Calculated properties

crystal  space group  system  theory  remark  result
Ge  Fd$\bar{3}$m  ordered alloy with Si substituting for 1 of 2 Ge atoms, F$\bar{4}$3m GeSi cell, zero net charge, (111)[11$\bar{2}$] shear deformation with all other strains free to relax  HSE06 on r2SCAN geometries  not checked against measurements; a rough estimate, from a coarse k-mesh; earlier instabilities weren't tested  ideal shear strength τ$_{max}$ (estimated at the strain where the r2SCAN stress peaks) 7.82 GPa
Si  Fd$\bar{3}$m  ordered alloy with Sn substituting for 1 of 16 Si atoms, F$\bar{4}$3m Si$_{15}$Sn cell, zero net charge, (111)[11$\bar{2}$] shear deformation with all other strains free to relax  r²SCAN  not checked against measurements; earlier instabilities weren't tested  ideal shear strength (first maximum of the true stress) 8.23 GPa; shear strain (engineering) at peak stress 38.5 %; Δτ$_{ideal}$/τ$_{ideal}$(pure host) -13.0 %
cubic InP  F$\bar{4}$3m  under (111)[11$\bar{2}$] shear, all other stress components relaxed  RPBE  the same calculation in r2SCAN missed its lab check  ideal shear strength (first maximum of the true stress) 4.41 GPa
cubic GaAs  F$\bar{4}$3m  under (111)[$\bar{1}$$\bar{1}$2] shear, all other stress components relaxed  PBEsol  the same calculation in r2SCAN missed its lab check  ideal shear strength (first maximum of the true stress) 8.85 GPa
hexagonal GaN  P6$_3$mc  wurtzite-type, sheared along [$\bar{1}$2$\bar{1}$0] on (10$\bar{1}$0) with the remaining stresses relaxed to zero  RPBE  the same calculation in r2SCAN missed its lab check  ideal shear strength (first maximum of the true stress) 18.6 GPa
hexagonal ZnO  P6$_3$mc  wurtzite-type, sheared along [11$\bar{2}$$\bar{3}$] on (11$\bar{2}$2) with the remaining stresses relaxed to zero  PBEsol  the same calculation in r2SCAN missed its lab check  ideal shear strength (first maximum of the true stress) 5.82 GPa
tetragonal WSi$_2$  I4/mmm  C11b-type, stress-relaxed (110)[1$\bar{1}$1] shear, constant hydrostatic P = 8 GPa, stress and strain referenced to the unsheared crystal at P  r²SCAN  not checked against measurements  ideal shear strength (first maximum of the true stress) 33.7 GPa; shear strain (engineering) at peak stress 24.5 %
cubic TaN  Fm$\bar{3}$m  under (110)[1$\bar{1}$0] shear, all other stress components relaxed  PBEsol  the same calculation in r2SCAN missed its lab check; in r2SCAN the structure is unstable, or nearly so, even before it's strained; earlier instabilities weren't tested  ideal shear strength (first maximum of the true stress) 24.5 GPa
cubic RuAl  Pm$\bar{3}$m  under (110)[1$\bar{1}$0] shear, all other stress components relaxed  RPBE  the same calculation in r2SCAN missed its lab check  ideal shear strength (first maximum of the true stress) 16.2 GPa
cubic Mo  Im$\bar{3}$m  under (112)[11$\bar{1}$] shear, all other stress components relaxed  r²SCAN  this method missed its lab check; in r2SCAN an instability sets in before the peak  ideal shear strength (first maximum of the true stress) 22.4 GPa; ideal-strength-to-shear-modulus ratio 0.166
cubic CaF$_2$  Fm$\bar{3}$m  fluorite structure, (001)[110] shear, other stress components relaxed  PBEsol  the same calculation in r2SCAN missed its lab check; in r2SCAN an instability sets in before the peak  ideal shear strength (first maximum of the true stress) 5.54 GPa
cubic Nb  Im$\bar{3}$m  under (110)[1$\bar{1}$1] shear, all other stress components relaxed  PBEsol  the same calculation in r2SCAN missed its lab check  ideal shear strength (first maximum of the true stress) 7.72 GPa